Calculated properties

r²SCAN gives Cu substituting for Co at the coincidence interface of Si-terminated CoSi2(111) with N-terminated WC-type TaN(0001) (area per solute 0.86 nm², supercell with 7:12 surface cells, rotation angle 10.9°, in-plane strains in TaN of -2.2% and -2.2%) (remark: not checked against measurements; an idealized interface, with no sites tried inside the TaN; a lower structure may exist; the clean interface may be only metastable; the conductor would break within itself first; the fracture surfaces are metastable) a surface segregation energy of a substitutional solute from bulk CoSi2 onto the CoSi2 fracture surface (< 0 when bound) of -0.58 eV.